We ran rigid-ion Morse (force field) on ordered Zr0.5Ti0.5O2 (Pmn21) and found that its V/N is 19 A^3/atom.